Computed values

formula & theory & remark & result \\
\hline
a-N₀.₅₇₁₄Si₀.₄₂₈₆ & r2SCAN+rVV10 & a learned potential made the glass & harmonic heat capacity (100 K) 0.148 J/(g K); harmonic heat capacity (150 K) 0.297 J/(g K); harmonic heat capacity (200 K) 0.440 J/(g K); harmonic heat capacity (250 K) 0.567 J/(g K); harmonic heat capacity (300 K) 0.677 J/(g K); harmonic heat capacity (400 K) 0.842 J/(g K) \\
a-Te₄₀Se₃₄As₂₆ & r2SCAN+rVV10 & a learned potential made the glass & harmonic heat capacity (100 K) 0.197 J/(g K); harmonic heat capacity (150 K) 0.224 J/(g K); harmonic heat capacity (200 K) 0.237 J/(g K); harmonic heat capacity (250 K) 0.243 J/(g K); harmonic heat capacity (300 K) 0.247 J/(g K); harmonic heat capacity (400 K) 0.251 J/(g K) \\
a-In₂O₃-ZnO-ZrO₂-HfO₂ (molar ratio 19:35.7:27.4:17.9) & r2SCAN+rVV10 & a learned potential made the glass & harmonic heat capacity (100 K) 0.172 J/(g K); harmonic heat capacity (150 K) 0.252 J/(g K); harmonic heat capacity (200 K) 0.313 J/(g K); harmonic heat capacity (250 K) 0.356 J/(g K); harmonic heat capacity (300 K) 0.387 J/(g K); harmonic heat capacity (400 K) 0.425 J/(g K) \\
a-Si₀.₃₁Al₀.₂₃Sr₀.₂₃Zr₀.₂₃O₀.₇₆N₀.₆ & r2SCAN+rVV10 & a learned potential made the glass & harmonic heat capacity (500 K) 0.650 J/(g K); harmonic heat capacity (600 K) 0.680 J/(g K) \\